DFT results

1. FeRhNi2 in P4/mmm, no. 123: PET-OMat-S (machine-learned potential) formation energy -0.06 eV/atom
2. MgPd7Sb2As2 in C2/m, no. 12: PBEsol (remark: doubtful: it relaxed to a cell whose proportions differ from the given one's by over 8%) formation energy -0.39 eV/atom
3. Sn4Ge3C in Cm: r2SCAN formation energy 0.33 eV/atom
4. zinc silicate-V in Imma, no. 74: BLYP (remark: doubtful: it includes the strain energy of another functional's geometry) formation energy -1.96 eV/atom; vs experimental value: Zn2SiO4 (R-3): formation enthalpy -1636.7 kJ/mol (298 K)
5. SrPd4Ag in F-43m, no. 216: r2SCAN formation energy -0.35 eV/atom
6. Cs4Ta3BiO12 in Im-3m: PBEsol formation energy -2.16 eV/atom
7. Ag2Cu3 in P4/mmm, no. 123: r2SCAN formation energy 0.07 eV/atom
8. V4MnMo3 in Im-3m, no. 229: rMS-RPBEl (remark: doubtful: it includes the strain energy of another functional's geometry) formation energy -0.13 eV/atom
9. hafnia in Pbcn, no. 60: r2SCAN formation energy -3.78 eV/atom; vs experimental value: HfO2 (monoclinic, P21/c): formation enthalpy -1113 kJ/mol (298 K)
10. CoCu3Ni in Cm, no. 8: r2SCAN formation energy 0.09 eV/atom
11. BaCuAlSi2 in I-4m2, no. 119: r²SCAN+rVV10 formation energy -0.34 eV/atom
12. Hf2Ni2Au in P4/mbm, no. 127: MS-PBEl (remark: doubtful: it includes the strain energy of another functional's geometry) formation energy -0.64 eV/atom